Calculated properties

* amorphous oxide with a metal composition of In:Ga:Zn = 4:1:1, Ga atom (neighbours O at 1.83, 1.84 and 1.91 Å; H at 1.57 Å; nearest metal Ga at 2.98 Å; 1.57 Å from the defect) at an O vacancy with one H 3.5 Å away (charge -1; as H on metal; the missing O was bonded to 2 In and 1 Ga; the metals nearest to the vacant site are In at 1.7 Å, In at 1.8 Å, In at 2.1 Å, In at 3.0 Å and In at 3.6 Å): LAK ΔSCF on r²SCAN geometries (remark: not checked against measurements; a learned potential made the glass; it may ionize in a larger cell; metals trap two of the electrons, and in HSE06 such forms are almost never as stable as charge +1; without the cell's charged background, about 0.2 eV higher per unit of positive charge) Ga 2p core-level shift (CLS) from the mean Ga binding energy in the pristine film -0.23 eV
* N adatom on Ir(111) precovered with 1.9 hexafluoroacetylacetonate per nm², 1.61 nm² cell, hfac: hexafluoroacetylacetonate: rev-vdW-DF2 (remark: this method missed its lab check on clean surfaces; the clean surface's cell may differ in width) ΔE_ads relative to the clean surface (positive = weaker adsorption) 0.09 eV
* amorphous Ga-Zn-O with Ga:Zn = 1:1, Zn atom (bonded to 4 O and 1 H; to 4 O without the defect; 1.46 Å from the defect) at an O vacancy holding one H (charge -1; as H on metal; the missing O was bonded to 1 Ga and 2 Zn; nearest metals Zn at 1.5 Å, Zn at 2.1 Å, Ga at 2.7 Å, Ga at 2.9 Å and Ga at 3.4 Å): DFT-r2SCAN (remark: such values missed their lab check; a learned potential made the glass; metals trap two of the electrons) ⁶⁷Zn quadrupole coupling C_Q (eQV_zz/h) 38.4 MHz, asymmetry parameter of the nuclear quadrupole interaction 0.61
* ferroelectric Pca2_1 Hf0.5Zr0.5O2(111) film sandwiched between Ru(0001) electrodes under short-circuit conditions, 6 cation planes thick, ordered alloy, hcp Ru strained to fit the film, single domain, polarization counted from cubic fluorite, with Ga in place of all the outermost cations and 1/2 O removed for each outermost cation at its top interface, polarized toward the top interface: r²SCAN+rVV10 (remark: not checked against measurements; an interface reacted) top-interface CBO shift from the stoichiometric-interface value 0.68 eV
* Si2N2O (space group Cmc21), B on Si's site next to B on Si's site, in its lowest form at each charge: DFT-HSE06 (remark: not checked against measurements) V_rel (q = -1, EF = VBM) -16.7 Å^3, relaxation volume ΔV_rel of the -1 charge state, Fermi energy at the conduction band edge -26.0 Å^3
* tungsten disilicide (space group I4/mmm, tetragonal), vacancy-mediated calcium diffusion, on the Si sublattice, in a pair with one Si vacancy: PBEsol on r²SCAN geometries (remark: not checked against measurements; activation energies built on it missed their lab check) migration energy in the (001) plane 1.41 eV, upper limit on the migration energy for diffusion in all three dimensions 2.31 eV, highest saddle-point energy for solute jumps, relative to the most stable solute–vacancy pair 0.17 eV
* (101) surface of α-cristobalite SiO2 with a single-silanol density of 4.9 nm⁻², Sb atom (in C10H28GeO2SbSi2; bonded to 2 Si and Ge) of the adsorbed product of the step O-Ge(OEt)3* + Sb(SiMe3)3 → O-Ge(OEt)2(Sb(SiMe3)2)* + SiMe3(OEt) (earlier: Ge(OEt)4 binds at O-H and loses OEt as EtOH), at a coverage of 0.61/nm²: r²SCAN on r²SCAN+rVV10 geometries (remark: the product may have lower forms; less sure, as electrons probably drifted into a level that the hole pulls down) net Bader charge of the core-ionized antimony atom, core-hole charge included -0.45 e, adsorbate's uptake of Bader electrons in response to core ionisation (overstates the charge transfer) 0.11
* aluminum nitride, iridium incorporated on the aluminum sublattice (Ir_Al), net spin moment: 1 μB for charge -3, 0 μB for charge -4: DD-r²SCAN (remark: an unsure charge correction; such values missed their lab check) relaxation energy in charge state -3, from the equilibrium geometry of charge state -4 0.86 eV, SHR in charge state -3, from the geometry of charge state -4 40, effective vibrational energy ħΩ of the charge -3 state along the -3/-4 configuration coordinate 17 meV, relaxation energy in charge state -4, from the equilibrium geometry of charge state -3 0.92 eV, SHR in charge state -4, from the geometry of charge state -3 35, effective vibrational energy ħΩ of the charge -4 state along the -3/-4 configuration coordinate 22 meV
* the reaction Co(CO)3(NO)* → Co(CO)2(NO)* + CO* on Co/Si-terminated CoSi2(110): rev-vdW-DF2 (remark: the barrier may be far too high, as the path may not begin at the reactant's lowest pose; it probably has a faster way to split; the saddle is mainly another motion than the bond's breaking) Co-C bond length in the transition state (breaking bond) 2.63 Å, rigid-slab imaginary frequency at the first-order saddle point, given as a positive number 77 cm^-1, net Bader charge of the adsorbate at the transition state -1.44 e, ΔE_ZPE‡ for the forward reaction 0.00 eV
* 4H-silicon carbide, vanadium incorporated on the silicon sublattice next to arsenic incorporated on the silicon sublattice, 4H polytype, charge 0, spin 1, on the hexagonal site of Si and the quasi-cubic site of Si, about Cs symmetry, nucleus: Si with 4 C at 1.84 to 1.90 Å, 3.1 Å from the atom with the most spin, mean of 2 alike: DD-PBE0 on HSE06 geometries atomic spin population (Voronoi partitioning) 0.009 electrons
* tungstic oxide (space group P2_1/c, monoclinic), vanadium incorporated on the tungsten sublattice: DFT-r2SCAN no. of unpaired electrons for defect charge +3 0.0, no. of unpaired electrons for defect charge +2 1, no. of unpaired electrons for defect charge +1 0.0, no. of unpaired electrons for defect charge -1 0.0
* H_O in a-InWO (In:W = 5:1), n-type limit (EF at the CBM), references ½O2 and ½H2: HISS (remark: a learned potential made the glass; not checked against measurements; single trapped electrons weren't searched, and may be lower in hybrids; some of its traps are shallow in r2SCAN, and may ionise in a larger cell) root-mean-square deviation of the formation energy from its site average, charge -1 0.47 eV
* amorphous In2O3, O atom (bonded to 4 In at 2.11 to 2.23 Å), defect-free, quenched sample 5: HSE06 on r²SCAN geometries (remark: such values missed their lab check; a learned potential made the glass) ¹⁷O quadrupolar coupling constant C_Q -2.76 MHz
* one F atom replacing one O atom in a-InGaZnO4, on the O site with neighbors In (2.06 Å), Zn (2.16 Å), In (2.21 Å) and In (2.24 Å) in the pristine host: DFT-HSE06 (remark: a learned potential made the glass; not checked against measurements; one site in one model) Fermi level, counted upwards from the conduction band minimum, at which the ion takes two electrons and parts into a neutral O vacancy and a distant ion (charge +1) 0.26 eV
* borophosphosilicate glass with a 3:2:14 molar ratio of boron to phosphorus to silicon (model composition Si28B6P4O75), reaction Si-O + CH3OH → Si-OCH3 + H-O of one molecule with one Si-O bond, one representative site, d(Si–O) = 1.61 Å, ∠Si–O–Si = 137°, attacked Si bound to 4 O, leaving O to 2 Si: PBE0-D3(BJ) on r²SCAN+rVV10 geometries (remark: the same calculation in r2SCAN+rVV10 missed its lab check on reaction energies; the glass is a bond-switching model) ΔE_rxn (vs. free molecule + empty glass, negative = favourable) 0.61 eV
* diffusion of the interstitial F along the (112)[1-10] symmetric tilt grain boundary in θ-CuAl2: RPBE (remark: not checked against measurements) E_segr vs the same defect in bulk CuAl2 (<0 = bound) -0.28 eV
* reaction Ta(N(CH3)2)5* → Ta(N(CH3)2)4* + N(CH3)2* on N-terminated ε-TaN(10-11): r²SCAN+rVV10//rev-vdW-DF2 (remark: the same calculation in rev-vdW-DF2 missed its lab check) activation energy from the adsorbed reactant 0.27 eV, transition-state energy referenced to the vapour-phase reactant -2.91 eV
* gaseous AsH2I, name: iodoarsine: binary-encounter-Bethe (BEB) theory on G0W0 levels//ωB97X-D3(BJ) (remark: not checked against measurements) electron energy at the peak of the ionisation cross section 54 eV
* bare tetragonal SrTiO3(001), SrO-ended, ordered monolayer of the carboxylic acid C11H5F17O2 (R-COOH → RCOO* + H*, R = 1H,1H,2H,2H-perfluorodecyl, H* on a surface anion), molecular coverage 1.65 nm⁻², 1 per periodic cell: r²SCAN+rVV10 on rev-vdW-DF2 geometries (remark: this kind of calculation missed its lab check; such changes were mostly too negative) work function shift relative to the uncoated surface, from the vacuum potential step in the absence of band bending 1.36 eV
* reactant-side complex (gas-phase ligand exchange, Ta(CH3)3Cl2 + Ga(CH3)3 → Ta(CH3)4Cl + Ga(CH3)2Cl), singlet state: PBE0-D3(BJ)//ωB97X-D3(BJ) (remark: not checked against measurements) ΔH(298 K) relative to separated reactants 17.0 kJ/mol
* the reaction cyclo[C(CO)CHCHCHCH]* → cyclo[CCHCHCHCH]* + CO* on Rh(100): harmonic transition-state theory on RPBE//rev-vdW-DF2 log10(k1/s⁻¹), forward step, T = 200 °C 5.5, log10(k1/s⁻¹), forward step, T = 300 °C 7.0, log10(k1/s⁻¹), forward step, T = 400 °C 8.0, log10 of the reverse rate coefficient in s⁻¹ per surface site at 300 °C, for unit coverages of the reacting species 4.6, log10 of the reactive uptake coefficient per gas-surface collision at T = 300 °C 0.0
* H-terminated Ge(110) (one H per surface Ge atom), etch step (*Ge)(*GeH)2Ge(OH) + HF(g) → (*Ge)(*GeH)GeF(OH) + *GeH2 (HF breaking the Ge-Ge chain bond), in-plane cell area of 1.36 nm²: transition-state theory on HSE06-D3(BJ)//r²SCAN+rVV10 with a ωB97M-V cluster correction (remark: r2SCAN+rVV10 missed its lab check on barriers) log10 of the reaction rate per free site in s⁻¹ from the gas phase at 1 Torr and 25 °C -27.6, log10 of the reaction rate per free site in s⁻¹ from the gas phase at 1 Torr and 250 °C -14.6, log10 of the reaction rate per free site in s⁻¹ from the gas phase at 1 Torr and 600 °C -7.6, log10 of the forward rate constant (s⁻¹) at 25 °C, starting from the adsorbed reactant -25.8, log10 of the forward rate constant (s⁻¹) at 250 °C, starting from the adsorbed reactant -9.5, log10 of the forward rate constant (s⁻¹) at 600 °C, starting from the adsorbed reactant -0.8
* dissociation of adsorbed MoBr4 into adsorbed MoBr3 and Br on NH-precovered Mo(110) (10.7 NH per nm²), A = 1.12 nm²: harmonic transition-state theory on r²SCAN+rVV10//rev-vdW-DF2 (remark: the same calculation in rev-vdW-DF2 missed its lab check on clean surfaces' barriers; an adsorbed state may be short-lived; may be too fast, as any rise to the separated fragments isn't counted) log10(k1/s⁻¹), forward step, T = 200 °C 12.5, log10(k1/s⁻¹), forward step, T = 300 °C 12.5, log10(k1/s⁻¹), forward step, T = 400 °C 12.5
* aqueous [Fe(C4H2O4)(H2O)4]⁺, octahedral, sextet, ligand bound by 2 carboxyl O; ligand, in any protonation state: maleate: ωB97M-V/SMD//B3LYP-D4 with no outer waters E_HOMO -10.249 eV, orbital energy of the possibly diffuse LUMO -1.843 eV, ΔG_solv (implicit solvent) -450.2 kJ/mol, total dipole moment (COM origin) 20.16 D
* the reactant complex of the gas-phase oxidative addition Ru(CH2CHCH2)2 + HI → RuH(CH2CHCH2)2I, singlet: r²SCAN-D4//ωB97X-D3(BJ) (remark: not checked against measurements) ΔH(298 K) relative to separated reactants -60.9 kJ/mol
* amorphous Ta2O5 with 4.7 OH groups/nm², C atom (in C2H3O2; bonded to 2 O and C) of reacted acetic acid (split into C2H3O2 (on Ta) and H (on O)), at a coverage of 0.79/nm²: r²SCAN on r²SCAN+rVV10 geometries (remark: one small patch, and a learned potential made the glass; the surface is metastable, as it has a lower form; other products may be lower) net Bader charge of the carbon atom in the ground state 1.66 e, net Bader charge of the core-ionized carbon atom, core-hole charge included 0.52 e, adsorbate's uptake of Bader electrons in response to core ionisation (overstates the charge transfer) 0.23
* amorphous As2Se3, reaction As-Se + H2 → As-H + H-Se of one molecule with one As-Se bond, at one 2.45 Å bond picked as typical, with the attacked As bonded to 3 Se, and the leaving Se to 2 As at an angle of 85° to the bond, in the product: r²SCAN+rVV10 (remark: a learned potential made the glass) d(As–Se) between the attacked and leaving atoms 3.11 Å, As–H distance (attacked atom to the molecule's attacking atom) 1.54 Å, distance d(H–H) between the molecule's attacking atom and the atom being transferred 2.70 Å, Se···H distance (leaving atom to transferred atom) 1.48 Å
* added Rh atom in a-Ga2O3, charge -1, Fermi level at the gap centre, ⟨lowest-energy site⟩ averaged over the simulation cells: DD-PBE0 on r²SCAN geometries (remark: not checked against measurements; a learned potential made the glass; charge or spin leaves the guest in some cells; an electronic state is unsure; this method may prefer other sites) insertion energy relative to an isolated Rh atom -0.27 eV
* (2×1) Si0.5Ge0.5(100) with one hydrogen atom chemisorbed on each atom of the surface dimers, etch step (*Ge)2(*SiH)Ge• + CH2F2(g) → (*Ge)2(*SiH)GeF + CH2F(g) (the dangling bond taking F from CH2F2), in-plane cell area of 1.22 nm²: HSE06-D3(BJ)//r²SCAN+rVV10 (remark: this method missed its lab check on barriers; one random arrangement of the alloy; semilocal DFT tends to lower or remove radicals' barriers) reaction barrier measured from the adsorbed initial state 1.46 eV, energy of the transition state with respect to the infinitely separated reactants 1.28 eV, reverse barrier from the adsorbed products 1.05 eV, ΔE_overall (maximum of later-state minus earlier-state energy, incl. desorption) 1.46 eV
* ScBr2F + HF → ScBrF2 + HBr (gas-phase protonolysis): CCSD(T)//ωB97X-D3(BJ) (remark: the same calculation in ωB97M-V missed its lab check on transition metals' reaction enthalpies) molar reaction enthalpy ΔrH at T = 298 K -11.4 kJ/mol
* the gas-phase ligand exchange Ru(CH3)F4 + Al(CH3)3 → Ru(CH3)2F3 + Al(CH3)2F: r²SCAN-D4//ωB97X-D3(BJ) (remark: not checked against measurements) molar reaction enthalpy ΔrH at T = 298 K -128.6 kJ/mol
* bare monoclinic HfO2(-111), band of the rock of CH3 bonded to Si (the highest in wavenumber of 3 such; 3 modes per cell) at the reacting site after the step SiMe3Cl → SiMe3* + Cl*, 1.3 nm² cell: r²SCAN+rVV10 (remark: such values missed their lab check in r2SCAN+rVV10; the product may have lower forms) lower end of the band's harmonic frequency range 827 cm^-1, harmonic vibrational frequency of the band's highest mode 859 cm^-1, harmonic IR band position for out-of-plane polarization 849 cm^-1, harmonic frequency ω as probed by a surface-parallel IR field 855 cm^-1